Simulation summary

LiMgInTe₃ (P1) by the study of doping limits (r²SCAN, against HSE06's band edges) -> p-type doping limit above the valence-band top 0.85 eV, n-type doping limit below the conduction-band bottom 0.93 eV, lower doping limit 0.85 eV
SrLa3Si4 (Imm2) by r²SCAN+rVV10 -> energy of formation -0.74 eV per atom
V₁₅OsB₁₆ (Pmm2) by r2SCAN -> bulk modulus 294 GPa
PbPr₂PdO₇ (Imma) by r2SCAN -> density 7.67 g/cm³, energy above competing phases 4 meV/atom